formula	space group	system	theory	remark	result
germanium	-	gold substitutional (Au_Ge), at the measured lattice, charge -2, spin 1/2, about Cs symmetry, nucleus: Ge with 4 Ge at 2.45 to 2.46 Å, 7.94 Å from the atom with the most spin, mean of 2 alike	DD-PBE0 on HSE06 geometries	sensitive to the k-mesh	spin density integrated over the atom's Voronoi cell 0.023 electrons
4H-carborundum	P63mc, no. 186	scandium-for-silicon substitution neighboring the oxygen interstitial (Sc_Si–O_i), 4H polytype, charge 0, Cs symmetry, local vibrational mode: the highest of 2, mainly a stretch of C-O	HSE06 at r2SCAN's lattice	-	harmonic wavenumber ν̃ 1291 cm-1